Formula, Symmetry, Functional, Mean atomic volume [Å³/atom]
CeFe4Al8, I4/mmm, DFT (r2SCAN), 14.8